At the LAK on r2SCAN geometries level, an O atom (bonded to 2 In, 1 Ga and 1 Zn; to 1 In, 1 Ga and 1 Zn without the defect; 3.74 Å from the defect) at an O vacancy holding two H (charge +2; as one H on metal and a hydroxyl; the missing O was bonded to 3 Zn; nearest metals Zn at 1.8 Å, Zn at 2.2 Å, Zn at 2.5 Å, Zn at 3.2 Å and In at 3.7 Å) in amorphous InGaZnO4 (cooled at 270 K/ps) (remark: such values missed their lab check; a learned potential made the glass) shows a quadrupole coupling C_Q of ¹⁷O of 1.81 MHz.
At the r2SCAN level, an O atom (bonded to 1 In, 1 Ga and 2 Zn at 1.87 to 2.24 Å) (the higher in coupling of 2 such) in amorphous In-Ga-Zn oxide (In:Ga:Zn = 1:3:6) (defect-free, quenched sample 3) (remark: such values missed their lab check; a learned potential made the glass) shows a quadrupole coupling C_Q of ¹⁷O of 2.81 MHz and a field-gradient asymmetry η of 0.50.
At the LAK on r2SCAN geometries level, an O atom (bonded to 3 In and 1 Zn; 3.80 Å from the defect) at interstitial H (charge +1; as a hydroxyl; nearest metals In at 2.6 Å, In at 2.7 Å, In at 2.9 Å, In at 3.0 Å and In at 3.2 Å) in amorphous indium zinc oxide with an atomic In:Zn ratio of 5:1 (remark: such values missed their lab check; a learned potential made the glass) shows a quadrupole coupling C_Q of ¹⁷O of -1.90 MHz.
According to HSE06 on r2SCAN geometries, an O atom (bonded to 1 In, 1 Ga and 1 Zn; 3.95 Å from the defect) at interstitial H (charge -1; as H on metal; nearest metals Ga at 1.8 Å, In at 1.9 Å, Ga at 2.8 Å, In at 3.1 Å and In at 3.3 Å) in amorphous indium gallium zinc oxide with an atomic ratio of In:Ga:Zn = 2:2:1 (remark: such values missed their lab check; a learned potential made the glass; usually not the lowest form at this charge) has a quadrupole coupling C_Q of ¹⁷O of 4.48 MHz.
At the r2SCAN with semicore states level, an O atom (bonded to 2 Ga and 2 Zn at 1.89 to 2.25 Å) in amorphous gallium zinc oxide with an atomic Ga:Zn ratio of 1:2 (sample 2, generated by quenching, no defect introduced) (remark: such values missed their lab check; a learned potential made the glass; the sign means little, as η is near 1) shows a quadrupole coupling C_Q of ¹⁷O of -3.35 MHz.
According to r2SCAN, an O atom (bonded to 3 Ga; 3.31 Å from the defect) at an O vacancy holding one H (charge +1; as H on metal; the missing O was bonded to 3 Ga; nearest metals Ga at 1.8 Å, Ga at 2.0 Å, Ga at 2.9 Å, Ga at 3.0 Å and Ga at 3.4 Å) in Ga<sub>2</sub>O<sub>3</sub> in the amorphous phase (remark: such values missed their lab check; a learned potential made the glass) has a quadrupole coupling C_Q of ¹⁷O of 5.85 MHz and a field-gradient asymmetry η of 0.39.
According to r2SCAN, an O atom (bonded to 2 In and 1 Zn at 1.95 to 2.14 Å) in amorphous indium gallium zinc oxide with an atomic ratio of In:Ga:Zn = 5:1:3 (sample 2, generated by quenching, no defect introduced) (remark: such values missed their lab check; a learned potential made the glass) has a quadrupole coupling C_Q of ¹⁷O of 4.53 MHz and a field-gradient asymmetry η of 0.60.
At the LAK on r2SCAN geometries level, an O atom (bonded to 1 In, 2 Ga and 1 Zn; 3.92 Å from the defect) at an O vacancy holding one H (charge -1; as H on metal; the missing O was bonded to 2 In and 2 Zn; nearest metals In at 1.7 Å, Zn at 1.9 Å, Zn at 2.0 Å, Zn at 2.6 Å and Zn at 3.3 Å) in amorphous indium gallium zinc oxide with an atomic ratio of In:Ga:Zn = 1:1:2 (remark: such values missed their lab check; a learned potential made the glass; it may ionize in a larger cell; metals trap two of the electrons, and in HSE06 such forms are almost never as stable as charge +1; includes a lasting rearrangement of the glass) shows a quadrupole coupling C_Q of ¹⁷O of 2.70 MHz.
At the LAK on r2SCAN geometries level, an O atom (bonded to 1 In, 1 Ga and 1 Zn; 3.16 Å from the defect) at interstitial H (charge -1; as H on metal; nearest metals Ga at 1.6 Å, Ga at 2.5 Å, Zn at 2.8 Å, Zn at 2.9 Å and Zn at 3.4 Å) in amorphous indium gallium zinc oxide with an atomic ratio of In:Ga:Zn = 1:3:2 (remark: such values missed their lab check; a learned potential made the glass; usually not the lowest form at this charge; includes a lasting rearrangement of the glass) shows a quadrupole coupling C_Q of ¹⁷O of 5.36 MHz.
At the HSE06 on r2SCAN geometries level, an O atom (bonded to 3 In and 1 Ga; 3.50 Å from the defect) at an O vacancy (charge 0; the missing O was bonded to 2 In and 1 Ga; nearest metals In at 1.6 Å, In at 1.8 Å, Ga at 2.2 Å, Ga at 3.6 Å and Ga at 3.7 Å) in amorphous indium gallium oxide with an atomic In:Ga ratio of 1:1 (remark: such values missed their lab check; a learned potential made the glass) shows a quadrupole coupling C_Q of ¹⁷O of -2.42 MHz.
According to LAK on r2SCAN geometries, an O atom (bonded to 1 In and 3 Zn at 1.88 to 2.13 Å) in amorphous indium gallium zinc oxide with an atomic ratio of In:Ga:Zn = 1:1:4 (sample 4, generated by quenching, no defect introduced) (remark: such values missed their lab check; a learned potential made the glass) has a quadrupole coupling C_Q of ¹⁷O of -1.78 MHz.
At the r2SCAN level, an O atom (bonded to 2 In and 2 Zn; 3.38 Å from the defect) at an O vacancy (charge +2; the missing O was bonded to 1 In, 1 Ga and 2 Zn; nearest metals Zn at 2.6 Å, Zn at 2.9 Å, Ga at 3.1 Å, In at 3.1 Å and In at 3.4 Å) in amorphous indium gallium zinc oxide with an atomic ratio of In:Ga:Zn = 3:1:2 (remark: such values missed their lab check; a learned potential made the glass; includes a lasting rearrangement of the glass) shows a quadrupole coupling C_Q of ¹⁷O of 3.41 MHz and a field-gradient asymmetry η of 0.35.
At the r2SCAN level, an O atom (bonded to 4 In; 3.81 Å from the defect) at interstitial H (charge -1; as H on metal; nearest metals In at 1.8 Å, In at 2.0 Å, In at 2.2 Å, In at 3.0 Å and In at 3.4 Å) in In<sub>2</sub>O<sub>3</sub> in the amorphous phase (remark: such values missed their lab check; a learned potential made the glass; usually not the lowest form at this charge; includes a lasting rearrangement of the glass) shows a quadrupole coupling C_Q of ¹⁷O of -2.16 MHz and a field-gradient asymmetry η of 0.56.
At the r2SCAN level, an O atom (bonded to 4 In; 3.50 Å from the defect) at interstitial H (charge -1; as a hydroxyl; nearest metals In at 2.6 Å, In at 2.6 Å, Zn at 2.7 Å, In at 2.8 Å and In at 2.8 Å) in amorphous In-Ga-Zn oxide (In:Ga:Zn = 4:1:1) (remark: such values missed their lab check; a learned potential made the glass; metals trap two of the electrons, and in HSE06 such forms are almost never as stable as charge +1; the sign means little, as η is near 1) shows a quadrupole coupling C_Q of ¹⁷O of -2.69 MHz and a field-gradient asymmetry η of 1.
According to LAK on r2SCAN geometries, an O atom (bonded to 2 In and 1 Ga; 3.18 Å from the defect) at an O vacancy holding one H (charge -1; as H on metal; the missing O was bonded to 1 In, 1 Ga and 1 Zn; nearest metals In at 1.7 Å, In at 2.0 Å, In at 2.3 Å, Zn at 2.3 Å and Zn at 3.7 Å) in amorphous In-Ga-Zn oxide (In:Ga:Zn = 5:1:6) (remark: such values missed their lab check; a learned potential made the glass; the structure isn't a minimum in HSE06; metals trap two of the electrons, and in HSE06 such forms are almost never as stable as charge +1) has a quadrupole coupling C_Q of ¹⁷O of 3.46 MHz.
According to r2SCAN, an O atom (bonded to 2 In, 1 Ga and 1 Zn; 2.60 Å from the defect) at an O vacancy holding one H (charge -1; as H on metal; the missing O was bonded to 2 In and 2 Zn; nearest metals Zn at 2.0 Å, In at 2.1 Å, In at 2.3 Å, Zn at 2.4 Å and Ga at 2.7 Å) in amorphous indium gallium zinc oxide with an atomic ratio of In:Ga:Zn = 2:1:2 (remark: such values missed their lab check; a learned potential made the glass; it may ionize in a larger cell; metals trap two of the electrons, and in HSE06 such forms are almost never as stable as charge +1) has a quadrupole coupling C_Q of ¹⁷O of -1.97 MHz and a field-gradient asymmetry η of 0.77.